Computed values

K4SSe [R-3m] / PBEsol / G$_{VRH}$: 9.35 GPa / Young's modulus (Voigt–Reuss–Hill average): 24.16 GPa / elastic constant C$_{11}$: 31.25 GPa / elastic constant C$_{12}$: 13.00 GPa / elastic constant C$_{13}$: 13.69 GPa
Sr$_{2}$Pt$_{2}$Si$_{5}$Ge [No. 38] / SevenNet-l3i5 (machine-learned potential) / G$_{VRH}$: 26.90 GPa / Young's modulus (Voigt–Reuss–Hill average): 73.46 GPa / max. Γ phonon freq. (computed cell): 387.8 cm⁻¹ / ΔH$_{mix}$ relative to SrPtGe$_{3}$ (I4mm) and SrPtSi$_{3}$ (I4mm): -10.96 meV per atom / VRH Poisson's ratio: 0.366 / polycrystalline longitudinal elastic wave velocity v$_{l}$: 4.350 km/s
KMgAgTe$_{2}$ [No. 119] / PET-OMAD-S+D3(BJ) (machine-learned potential) / G$_{VRH}$: 12.23 GPa / Young's modulus (Voigt–Reuss–Hill average): 32.41 GPa / elastic constant C$_{11}$: 61.79 GPa / elastic constant C$_{12}$: 13.65 GPa / elastic constant C$_{13}$: 17.55 GPa / elastic constant C$_{33}$: 57.36 GPa
AgTlTe [No. 187] / MACE-MPA-0 (machine-learned potential) / G$_{VRH}$: 8.81 GPa / Young's modulus (Voigt–Reuss–Hill average): 23.96 GPa / ΔE relative to Pnma: 14.97 meV per atom / VRH Poisson's ratio: 0.359 / polycrystalline longitudinal elastic wave velocity v$_{l}$: 2.292 km/s / aggregate shear-wave velocity V$_{S}$: 1.074 km/s